| compound | space group | functional | result |
|---|---|---|---|
| triclinic C18H16N2O2S2 | P-1 | r²SCAN + SOC | valence-band spin splitting Δv 0.00 meV; valence-band linear Rashba/Dresselhaus spin-splitting coefficient 0.00 eV Å; magnitude of the conduction-band spin splitting 0.00 meV; conduction-band spin-splitting coefficient α 0.00 eV Å |
| C8H12B2N4O5 | P21212 | r²SCAN + SOC | valence-band spin splitting Δv 0.00 meV; magnitude of the conduction-band spin splitting 0.00 meV |